Formula; Space group; System; Functional; Remark; Result
MoS₂; -; Siᵢ migration, bulk 2H, +2 charge state; RPA+ on r2SCAN's orbitals; this method missed its lab check; hopping barrier within the (0 0 1) plane 1.26 eV
AlN; -; V(N)-mediated C(N) diffusion, wurtzite, +2 charge state; HSE06; "r2SCAN's value in the smaller cell, where this and the later corrections are taken, differs from the larger cell's by 0.22 eV; this method missed its lab check"; hopping barrier within the (0 0 1) plane 3.39 eV
La₂O₃; -; V(La)-mediated Be(La) diffusion, hexagonal, -4 charge state; CCSD(T) embedded in RPA+; "The guest and the vacancy have formal charges of one sign, so they may repel, and be kept together only by the definition; In earlier runs, with structures that HSE06 relaxed itself, its barrier was 0.81 eV, so r2SCAN's may not suit this or the later methods; this method missed its lab check"; hopping barrier within the (0 0 1) plane 1.13 eV
Y2O3; -; Si migration by the interstitial mechanism, bixbyite, charge 0; HSE06; this method missed its lab check; migration energy for three-dimensional diffusion 1.48 eV
SrAu₂Ge₂; I4/mmm; Sr vacancy (V(Sr)) diffusion, path: the easiest; r2SCAN on a learned potential's paths; -; Em 2.02 eV
Si; -; V(Si)-mediated O(Si) diffusion, diamond-cubic, neutral, unpaired electrons: 2; RPA+ on HSE06's orbitals; "If the spin changes on the way, to 0 unpaired electrons, the barrier in r2SCAN could be as low as 1.97 eV; If the spin changes on the way, to 0 unpaired electrons, the barrier in HSE06 could be as low as 2.16 eV; In r2SCAN, in the smaller cell, this record's own spin lies at only 1.89 eV at the highest saddle of the path with 0 unpaired electrons; The program warned of gap_may_close and lost_moment; this method missed its lab check"; migration energy for three-dimensional diffusion 2.31 eV
Ca3Ga2O6; I4/mmm; Ca migration by the interstitial mechanism, charge: 2, path: the easiest; HSE06 on a learned potential's paths; -; Em 0.45 eV
InGaAs₂; -; Cuᵢ migration, ordered zinc-blende, +1 charge state; r2SCAN; The lowest form's or the saddle's largest moves, in the smaller cell and then in HSE06, add up to over 0.8 Å, so HSE06's value is less sure; hopping barrier within the (0 0 1) plane 0.40 eV
HfO₂; -; Cᵢ migration, polar orthorhombic, +4 charge state; r2SCAN; this method missed its lab check; barrier height for migration in the [0 0 1] direction 0.84 eV
GaAs; -; Crᵢ migration, zinc-blende, +1 charge state, unpaired electrons: 5; RPA+ on r2SCAN's orbitals; -; migration energy for three-dimensional diffusion 0.48 eV
LiH; -; Li vacancy (V(Li)) diffusion, rock-salt, -1 charge state; RPA+ on r2SCAN's orbitals; -; single-hop diffusion barrier at the shortest hop distance of 2.83 Å 0.53 eV
Ba₃V₂O₇; I4/mmm; Ba vacancy (Vac(Ba)) diffusion, ion charge: 2, path: the easiest; r2SCAN+U on a learned potential's paths; -; Em 2.41 eV
ZnO; -; Ptᵢ migration, wurtzite, neutral; HSE06; this method missed its lab check; hopping barrier within the (0 0 1) plane 1.39 eV
Al₂O₃; C2/m; Siᵢ migration, θ-phase, +4 charge state; r2SCAN; In r2SCAN a form with the displaced host atom further from the guest, or the host further rearranged, lies up to 0.2 eV below the lowest compact form; "ΔEm ([0 1 0] direction) 1.46 eV; (1 0 0) in-plane migration barrier (upper bound) 2.19 eV; upper-bound estimate of the three-dimensional migration energy barrier 2.44 eV"
InP; -; S migration by the vacancy mechanism, zinc-blende, on P's site, paired with a vacancy of P, charge +2; RPA+ on r2SCAN's orbitals; "The guest and the vacancy have formal charges of one sign, so they may repel, and be kept together only by the definition; this method missed its lab check"; migration energy for three-dimensional diffusion 2.30 eV
BN; F-43m; Ni migration by the interstitial mechanism, zinc-blende, charge 0; r2SCAN; -; migration barrier in all three dimensions 1.31 eV
KCl; -; Cl vacancy (V(Cl)) diffusion, rock-salt, +1 charge state; RPA+ on r2SCAN's orbitals; -; single-hop diffusion barrier at the shortest hop distance of 4.45 Å 0.74 eV
W; Im-3m; Fᵢ migration, bcc; r2SCAN; -; migration barrier in all three dimensions 0.36 eV
In₂O₃; -; Brᵢ migration, bixbyite, -1 charge state; r2SCAN; "In r2SCAN a form with the displaced host atom further from the guest, or the host further rearranged, lies up to 0.3 eV below the lowest compact form; this method missed its lab check"; migration energy for three-dimensional diffusion 1.73 eV
GaN; -; Pt migration by the interstitial mechanism, wurtzite, charge 0; RPA+ on HSE06's orbitals; this method missed its lab check; hopping barrier within the (0 0 1) plane 1.15 eV
HfZrO₄; Pc; Kᵢ migration, ordered ferroelectric, +1 charge state; r2SCAN; -; "ΔEm ([0 0 1] direction) 1.60 eV; (0 1 0) in-plane migration barrier (upper bound) 1.69 eV; upper-bound estimate of the three-dimensional migration energy barrier 2.42 eV"
ZrO₂; -; Bᵢ migration, tetragonal, +3 charge state; RPA+ on r2SCAN's orbitals; "With this defect the whole of the smaller supercell can distort from the tetragonal structure, and fall in r2SCAN by 0.2 eV; this method missed its lab check"; hopping barrier within the (0 0 1) plane 1.22 eV
SiC; -; Geᵢ migration, 3C, neutral; CCSD(T) embedded in RPA+; "HSE06's gap at that k-point is only 0.44 eV in one structure, and the RPA is unsure at small gaps; HSE06's own value at that k-point differs by 0.55 eV from that with the cell's usual sampling, so the defect's levels disperse or its state differs; The program warned of gap_may_close; The region's orbitals weren't clearly set apart from the rest in both structures, so the two regions may not be alike; this method missed its lab check"; migration energy for three-dimensional diffusion 1.73 eV
ZrSnO₄; I-4m2; Oᵢ migration, path: the easiest; r2SCAN on a learned potential's paths; -; Em 1.24 eV
Ge; -; Snᵢ migration, diamond-cubic, neutral; RPA+ on r2SCAN's orbitals; "The lowest form's or the saddle's largest moves, in the smaller cell and then in HSE06, add up to over 0.8 Å, so HSE06's value is less sure; r2SCAN's gap at that k-point is only 0.48 eV in one structure, and the RPA is unsure at small gaps"; migration energy for three-dimensional diffusion 0.94 eV
GaSb; F-43m; Au migration by the interstitial mechanism, zinc-blende, charge +1; HSE06; -; migration barrier in all three dimensions 0.32 eV
Ga₂O₃; -; V(Ga)-mediated Zn(Ga) diffusion, β-phase, -4 charge state; r2SCAN; "The guest and the vacancy have formal charges of one sign, so they may repel, and be kept together only by the definition; this method missed its lab check"; barrier height for migration in the [0 0 1] direction 2.06 eV
BAs; -; Br migration by the interstitial mechanism, zinc-blende, charge -1; HSE06; this method missed its lab check; migration energy for three-dimensional diffusion 1.11 eV
CdTe; -; Nᵢ migration, zinc-blende, neutral, unpaired electrons: 1; HSE06; "The search reached its limit of time before it had tried every likely hop, so a lower path is likelier than usual; this method missed its lab check"; migration energy for three-dimensional diffusion 0.96 eV
GaP; -; Mnᵢ migration, zinc-blende, neutral, unpaired electrons: 3; HSE06; -; migration energy for three-dimensional diffusion 0.59 eV
TiO₂; P4₂/mnm; V(Ti)-mediated Sr(Ti) diffusion, rutile, -6 charge state; HSE06; The guest and the vacancy have formal charges of one sign, so they may repel, and be kept together only by the definition; migration barrier in all three dimensions 1.83 eV
WS₂; -; Clᵢ migration, bulk 2H, +1 charge state; HSE06; this method missed its lab check; hopping barrier within the (0 0 1) plane 0.03 eV